CaLa₂CBi (space group P4/mmm) by r2SCAN => formation energy from the elements -0.66 eV atom⁻¹
ordered Cs₀.₅Rb₁.₅PdH₂ (space group Amm2) by N12 => formation energy from the elements -0.09 eV atom⁻¹